A Zn atom (with a share of the trapped electrons; neighbours O at 1.97, 2.00 and 2.00 Å; nearest metal Zn at 2.35 Å; 4.81 Å from the defect) at interstitial H (charge -1; as a hydroxyl; nearest metals Zn at 2.4 Å, Zn at 2.5 Å, Zn at 2.6 Å, Zn at 2.6 Å and Zn at 2.8 Å) in a-GaZnO (Ga:Zn = 1:5) was studied in HSE06 on r2SCAN geometries (remark: such values missed their lab check; a learned potential made the glass; it may ionize in a larger cell; metals trap two of the electrons, and in HSE06 such forms are almost never as stable as charge +1; includes a lasting rearrangement of the glass), where its C_Q (e²qQ/h) of ⁶⁷Zn equals 6.1 MHz and its EFG tensor asymmetry equals 0.59.
Pt-for-P substitution in suspended monolayer black phosphorus was studied in rev-vdW-DF2 (remark: the same atoms are lower as another defect; its spin or shape changed in this method; such values missed their lab check), where its ε(0/+) − Ev equals -0.02 eV, its Ec − ε(0/+) equals 0.80 eV and its ε(+1/0) vs. vacuum equals -5.18 eV.
Within harmonic transition-state theory on r2SCAN+rVV10//rev-vdW-DF2, the splitting of surface-bound SiI3 into surface-bound SiI2 and one iodine adatom on the molybdenum/silicon-terminated (110) face of tetragonal MoSi2 (remark: the same calculation in rev-vdW-DF2 missed its lab check on barriers) is found to have a log10 of the forward rate constant in s⁻¹ at 200 °C of 8.5, a log10 of the forward rate constant in s⁻¹ at 300 °C of 9.3, a log10 of the forward rate constant in s⁻¹ at 400 °C of 9.8 and a base-10 logarithm of the per-site reverse rate constant in s⁻¹ at 300 °C and unit coverages of 7.3.
Within PW6B95-D3(BJ)//ωB97X-D3(BJ), an intermediate of the gas-phase ligand exchange Ni(acac)2 + AlH(CH3)2 → NiH(acac) + Al(acac)(CH3)2 (triplet, with both the old and the new bonds; acac: acetylacetonate) (remark: not checked against measurements; a ground state's spin is unsure) is found to have a relative enthalpy ΔH at 298 K (isolated reactants taken as zero) of -150.9 kJ/mol.
Within TASK on r2SCAN geometries, heavily doped SiGe (F-43m) with 3.12% substitution of Si by Cd ([Cd] = 7.3×10²⁰ cm⁻³) (chemically ordered alloy, periodic neutral impurities, r2SCAN lattice of the undoped host, spin-orbit coupling neglected) (remark: not checked against measurements; its carriers are neither clearly free nor bound) is found to have a change in energy on doping of the lowest minority-spin level arising from the splitting of the conduction band edge of 0.065 eV, a weight of the conduction band minimum (CBM) state in its lowest split level, minority spin of 87 %, a change in energy with doping of the next-to-lowest level split from the bottom of the conduction band, for minority spin of 0.212 eV and a minority-spin spectral weight of the second-lowest level of the split conduction band edge of 9 %.
A surface Ir atom (bonded to 9 Ir, and to F of the adsorbate; level with the adsorbate-free surface's top heavy atom; one of 2 alike) beside intact adsorbed TaF5 on bare Ir(111) (coverage 0.98 per nm²) was studied in PBEsol ΔSCF on r2SCAN+rVV10 geometries (remark: its lab check passed, but had no case like this), where its EB(Ir 4f7/2) (EF = 0, calibrated to one experimental line) equals 60.62 eV and its Ir 4f7/2 CLS relative to the substrate component equals -0.19 eV.
Within optB88-vdW//rev-vdW-DF2, the reaction Rh(hfac)(CO)2* → Rh(CF3C(O)CC(CF3)O)(CO)2* + H* on Rh(100) (hfac: hexafluoroacetylacetonate) (remark: this method puts whole depositions too far uphill) is found to have a reaction energy at infinite separation of the adsorbed species of 0.40 eV.
The etch step (*Ge)GeI3 → *GeI + GeI2(g) (GeI2 leaving; once the site has reacted with 2 HI) on H/Ge(100)-(2×1) with H-Ge-Ge-H dimers (supercell cross-section 1.28 nm²) was studied in HSE06-D3(BJ)//r2SCAN+rVV10 with a ωB97M-V cluster correction (remark: r2SCAN+rVV10 missed its lab check on desorption; may include the relief of strain in an etched pit), where its reaction energy (products separated) equals 1.08 eV and its energy required to desorb the volatile reaction product equals 0.83 eV.
Within rev-vdW-DF2//r2SCAN+rVV10, the reaction N-Zr(NMe2)3* + NH3 + NH3 → N-Zr(NH2)(NMe2)2* + HNMe2 + NH3 (co-reactant's ligand exchange; following N-H* + Zr(NMe2)4 → N-Zr(NMe2)3* + HNMe2; the grafted Zr is bonded to one NH and one NH2 of the surface) on β-Si3N4(0001) with 6.0 NH2 and 6.0 NH per nm² (1.50 nm² cell) (remark: r2SCAN+rVV10 missed its lab check on barriers) is found to have an E_act (adsorbed reactants → TS) of 0.88 eV, an energy of the transition state with respect to the infinitely separated reactants of 0.02 eV, a reverse barrier from the adsorbed products of 0.63 eV and an overall barrier for reaction and desorption, taken as the largest uphill energy difference from any earlier to any later state of 1.06 eV.
A substitutional palladium dopant (Pd_Si) in diamond cubic silicon was studied in DFT-HSE06 (remark: unreliable, as a larger cell changes the relaxation energy greatly), where its dFC (electron capture, initial charge state +1) equals 0.21 eV and its average phonon energy for electron capture in charge state +1 equals 31 meV.
Within DFT-r2SCAN, a Ga-site vacancy with H added, near the interface of SiO2 on the polar faces of GaN (3.3 Å into the GaN from its (0001) gallium-face interface with SiO2 (interface 1)) (remark: one site in one model; the same calculation in HSE06 missed its lab check) is found to have an Et − Ev (0/-1), GaN of 0.54 eV and an Et − Ev (-1/-2), GaN of 1.21 eV.
An O atom (bonded to 4 In; 2.69 Å from the defect) at an O vacancy (charge +2; the missing O was bonded to 4 In; nearest metals In at 2.4 Å, In at 2.4 Å, In at 2.5 Å, In at 2.6 Å and Zn at 3.7 Å) in a-InZnO (In:Zn = 5:1) was studied in DFT-r2SCAN (remark: not checked against measurements; a learned potential made the glass; without the cell's charged background, about 0.2 eV higher per unit of positive charge; with the core hole its sign may differ), where its O 1s BE shift (initial state only) vs. mean O BE of the defect-free film equals 0.52 eV and its initial-state O 1s core-level shift (CLS) from the same atom's binding energy in the pristine structure equals 0.34 eV.